Compound & Case & Theory & Remark & Thermochemical reaction threshold ΔE(0 K) [eV] \\
\hline
gas-phase ion-pair formation e⁻ + P(NMe2) → P⁻ + NMe2⁺ + e⁻ & - & PBE0-D3(BJ)//ωB97X-D3(BJ) & not checked against measurements; a ground state's spin is unsure; the ion is taken intact, though it has a lower isomer & 10.73 \\
gas-phase dissociative ionization e⁻ + Ir(thd)(CO) → Ir(CO) + thd⁺ (rearranged) + 2 e⁻ & thd: 2,2,6,6-tetramethyl-3,5-heptanedionato & PBE0-D3(BJ)//ωB97X-D3(BJ) & not checked against measurements & 9.80 \\
gas-phase dissociative electron attachment e⁻ + PEt2 → PEt⁻ + C2H5 & - & r2SCAN-D4//ωB97X-D3(BJ) & not checked against measurements & 1.88 \\
Cl⁻ production by DEA to gas-phase Zn(SiCl$_3$)Cl with Zn(SiCl$_3$) as the neutral fragment & - & ωB97M-V//ωB97X-D3(BJ) & not checked against measurements & 0.91 \\
gas-phase dissociative ionization e⁻ + AlH(SMe) → AlH⁺ + SMe + 2 e⁻ & - & r2SCAN-D4//ωB97X-D3(BJ) & not checked against measurements & 10.67 \\
electron-induced gas-phase heterolytic cleavage of AlH$_2$(NiPr$_2$) to AlH$_2$⁻ and NiPr$_2$⁺ with rearrangement of the cation & - & r2SCAN-D4//ωB97X-D3(BJ) & not checked against measurements & 8.00 \\
gas-phase ion-pair formation e⁻ + AlBr3(NHMe2) → AlBr2(NHMe2)⁺ + Br⁻ + e⁻ & - & B2GP-PLYP-D3(BJ)//ωB97X-D3(BJ) & not checked against measurements & 7.14 \\
the gas-phase dissociative electron attachment e⁻ + HCOF → FCO + H⁻ & - & r2SCAN-D4//ωB97X-D3(BJ) & not checked against measurements & 3.44 \\